Computed values

We ran DFT-r2SCAN on Y$_{2}$Co$_{2}$Zn [Immm, #71] and found that its calculated E$_{g}$ is 0.00 eV. When CsMgTlTe$_{2}$ [C2/m, #12] is calculated with HSEsol, the calculated E$_{g}$ is 1.92 eV. When ordered LiAl$_{0.5}$Ga$_{0.5}$TeSe [P1, #1] is calculated with DFT-HSE06, the calculated E$_{g}$ is 2.99 eV. When PdAs$_{2}$ [Pa$\bar{3}$, #205] is calculated with DFT-HSE06, the calculated E$_{g}$ is 0.00 eV. We ran DFT-PBEsol on a (010) slab of NbW$_{2}$Mo (film thickness ~9 Å, plane indexed on the ordered lattice, Ta replacing the outermost Mo atoms) and found that its calculated E$_{g}$ is 0.00 eV. When a two-dimensional crystal of HfZrSnS$_{6}$ [R3, #146] (thickness of 3 layers) is calculated with TASK, the calculated E$_{g}$ is 1.55 eV. When Hf$_{2}$N (001) [Pnnm, #58] (4.8-Å-thick slab) is calculated with DFT-HSE06, the calculated E$_{g}$ is 0.00 eV. We ran LAK on alpha-cristobalite GeO$_{2}$ and found that its calculated E$_{g}$ is 4.34 eV. Experiment gives GeO2 (amorphous) an optical gap of 5.6 eV (absorption edge, fused glass). When Mg$_{2}$La$_{8}$In (110) [C2/m, #12] (10.4-Å-thick slab) is calculated with DFT-HSE06, the calculated E$_{g}$ is 0.00 eV. When Zr$_{4}$Co (110) [Ibam, #72] (10.9-Å-thick slab) is calculated with DFT-HSE06, the calculated E$_{g}$ is 0.00 eV. When Zr$_{2}$TiS$_{6}$ [C2/m, #12] is calculated with HSE06+D3, the calculated E$_{g}$ is 1.38 eV. When the (100) surface of HfCo2B2 [I4/mmm] (5.1 Å film) is calculated with DFT-PBEsol, the calculated E$_{g}$ is 0.00 eV. We ran DFT-HSE06 on BaNiGa$_{2}$ (10$\bar{1}$0) [R$\bar{3}$m, #166] (3.6-Å-thick slab) and found that its calculated E$_{g}$ is 0.00 eV. When NbFeIrAl (110) [F$\bar{4}$3m, #216] (6.4-Å-thick slab) is calculated with DFT-HSE06, the calculated E$_{g}$ is 0.00 eV. We ran DFT-HSE06 on the (001) surface of ScNb2O6 [P21/c] (11.3 Å film) and found that its calculated E$_{g}$ is 1.73 eV. We ran N12 on La$_{3}$Ni$_{2}$Si$_{3}$ (110) [Cmcm, #63] (7.6-Å-thick slab) and found that its calculated E$_{g}$ is 0.00 eV.